LaPtAlO6 in P312, No. 149
functional: HSE06
calculated least direct gap: 0.44 eV

LaAl3AmO7 in P21, No. 4
functional: HSE06
calculated least direct gap: 1.25 eV

Ca4Bi2O9 in P-3c1, No. 165
functional: HSE06
calculated least direct gap: 3.21 eV
calculated band gap with spin-orbit coupling: 3.18 eV
calculated least direct gap with spin-orbit coupling: 3.25 eV

BaCuF5 in C2/m, No. 12
functional: HSE06
calculated least direct gap: 3.32 eV

Fr5ReO6 in C2/m, No. 12
functional: HSE06
calculated least direct gap: 3.13 eV
calculated band gap with spin-orbit coupling: 3.09 eV
calculated least direct gap with spin-orbit coupling: 3.12 eV

NiFe2Te2 in Ibam, No. 72
functional: HSE06
calculated least direct gap: 0.74 eV

Sr6Si2NBr in Fm-3m, No. 225
functional: HSE06
calculated least direct gap: 0.47 eV
calculated band gap with spin-orbit coupling: 0.46 eV

Li2AcAlO4 in I-42m, No. 121
functional: HSE06
calculated least direct gap: 5.94 eV
calculated band gap with spin-orbit coupling: 5.63 eV
calculated least direct gap with spin-orbit coupling: 5.63 eV